Simulation summary

[HSEsol] BaSb₂Te₄ (Pnma): net magnetization = 0.00 Bohr magnetons per atom
[DFT (r2SCAN)] Zn2ScF7 (P-1), no spin: density = 4.20 g cm⁻³, E_coh per atom = 4.55 eV per atom
[r²SCAN+rVV10] Ta₂VBi (P4/nmm): volume per atom = 20.9 A^3/atom
[r²SCAN+rVV10] Co5SiP2 (P-3m1): net magnetization = 0.00 Bohr magnetons per atom
[DFT (r2SCAN)] LiLaSe₂ (R3̄m), (101̄4) slab: specific surface energy = 0.39 J m⁻²
[DFT (r2SCAN)] Fe₈NH (P4/mmm): heat of formation = -0.03 eV per atom
[r²SCANh] CuIn2AsSe2 (I-4m2): computed minimum direct band gap = 0.43 eV, density = 5.66 g cm⁻³, decomposition energy ΔEd (compound minus competing phases) = 9 meV atom⁻¹
[DFT (r2SCAN)] TaNi₃CuZn₂Al (P4/nmm): density = 9.54 g cm⁻³, decomposition energy ΔEd (compound minus competing phases) = 7 meV atom⁻¹, E_coh per atom = 4.38 eV per atom, Fermi-level density of states = 0.38 per eV per atom
[r²SCANh] Ba₂InPaO₆ (I4/m): volume per atom = 15.9 A^3/atom
[r²SCAN+rVV10] PdHg4 (Im-3m): net magnetization = 0.00 Bohr magnetons per atom
[DFT (r2SCAN)] La₂MnN₃ (Immm): K0 = 148 GPa
[derived from r²SCAN and from AFQMC on cohesion (with the RPA's size correction)] Li4Ca2MgSi2N6 (C2/m): atomization energy per unit volume calculated with AFQMC = 0.421 eV/Å³
[DFT (r2SCAN)] TiV2Si (F-43m): heat of formation = -0.44 eV per atom
[r²SCAN+U] cubic Sr₂NiIrO₆: volume per atom = 12.2 A^3/atom
[DFT-PBEsol] Ba₃Sm₄O₉ (R3): f → unoccupied band transition energy within Hubbard-I = 6.4 eV
[DFT (r2SCAN)] LaSc₂N₃ (Pm): computed bandgap = 0.27 eV